Simulation summary

Crystal  Space group  System  Functional  Result
CsNiAsO4  R-3, no. 148  -  r2SCAN+U  OH* binding free energy ΔG_OH 1.18 eV; OER overpotential 1.20 V; free energy change from *OH to *O 2.43 eV
strontium manganese hafnium oxide Sr2MnHfO6  I4/m, no. 87  -  r2SCAN meta-GGA  OH* binding free energy ΔG_OH 1.86 eV; OER overpotential 0.63 V; free energy change from *OH to *O 1.71 eV; absolute deviation of ΔG_O − ΔG_OH from 1.6 eV 0.11 eV
wolframite-type iron tungstate  -  -  r2SCAN+U  OH* binding free energy ΔG_OH 0.78 eV; OER overpotential 1.24 V; free energy change from *OH to *O 2.47 eV; absolute deviation of ΔG_O − ΔG_OH from 1.6 eV 0.87 eV
orthorhombic perovskite barium titanate  -  -  r2SCAN meta-GGA  OH* binding free energy ΔG_OH 0.85 eV; OER overpotential 0.61 V; free energy change from *OH to *O 1.84 eV; absolute deviation of ΔG_O − ΔG_OH from 1.6 eV 0.24 eV
vanadium molybdenum oxide V3MoO6  R3, no. 146  -  r2SCAN+U  OH* binding free energy ΔG_OH -0.15 eV; OER overpotential 1.77 V; free energy change from *OH to *O 0.16 eV; absolute deviation of ΔG_O − ΔG_OH from 1.6 eV 1.44 eV
murdochite-type Ni6MnO8  -  -  r2SCAN+U  OH* binding free energy ΔG_OH 2.05 eV; OER overpotential 0.82 V; free energy change from *OH to *O 1.91 eV; absolute deviation of ΔG_O − ΔG_OH from 1.6 eV 0.31 eV
spinel cobalt manganite  -  -  r2SCAN+U  OH* binding free energy ΔG_OH 1.11 eV; OER overpotential 0.93 V; free energy change from *OH to *O 2.16 eV; absolute deviation of ΔG_O − ΔG_OH from 1.6 eV 0.56 eV
layered lithium iron(III) oxide  -  -  r2SCAN+U  OH* binding free energy ΔG_OH 1.49 eV; OER overpotential 0.78 V; free energy change from *OH to *O 2.01 eV
Fe3Si2O8  P21/c, no. 14  face: (1 0 2)  r2SCAN+U  OH* binding free energy ΔG_OH 0.45 eV
NbO(AsO4)  P4/n  -  r2SCAN meta-GGA  OH* binding free energy ΔG_OH 2.56 eV; OER overpotential 1.33 V; free energy change from *OH to *O 2.31 eV; absolute deviation of ΔG_O − ΔG_OH from 1.6 eV 0.71 eV
BaV4O9  P2/c  -  r2SCAN+U  OH* binding free energy ΔG_OH -0.29 eV; OER overpotential 1.39 V; free energy change from *OH to *O 0.62 eV
gadolinium copper oxide Gd3CuO6  P-1, no. 2  -  r2SCAN meta-GGA  OH* binding free energy ΔG_OH 0.35 eV
inverse trirutile Cr2WO6  -  -  r2SCAN meta-GGA  OH* binding free energy ΔG_OH 0.78 eV; OER overpotential 0.76 V; free energy change from *OH to *O 1.06 eV; absolute deviation of ΔG_O − ΔG_OH from 1.6 eV 0.54 eV
HoVO3  Pnma  -  r2SCAN+U  OH* binding free energy ΔG_OH -0.73 eV; OER overpotential 1.71 V; free energy change from *OH to *O 0.28 eV
titanium dioxide-II  -  -  r2SCAN meta-GGA  OH* binding free energy ΔG_OH 2.16 eV; OER overpotential 1.12 V; free energy change from *OH to *O 2.35 eV; absolute deviation of ΔG_O − ΔG_OH from 1.6 eV 0.75 eV
NiSn(BO3)2  R-3, no. 148  -  r2SCAN+U  OH* binding free energy ΔG_OH 2.07 eV; OER overpotential 0.92 V; free energy change from *OH to *O 2.15 eV; absolute deviation of ΔG_O − ΔG_OH from 1.6 eV 0.55 eV
HfVO4  C2/m  -  r2SCAN+U  OH* binding free energy ΔG_OH 0.40 eV
monoclinic gadolinium molybdate  -  -  r2SCAN+U  OH* binding free energy ΔG_OH 2.35 eV; free energy change from *OH to *O 2.46 eV; absolute deviation of ΔG_O − ΔG_OH from 1.6 eV 0.86 eV
manganese antimonate (MnSb2O6)  P-31m, no. 162  -  r2SCAN+U  OH* binding free energy ΔG_OH 1.08 eV; OER overpotential 0.76 V; free energy change from *OH to *O 1.99 eV; absolute deviation of ΔG_O − ΔG_OH from 1.6 eV 0.39 eV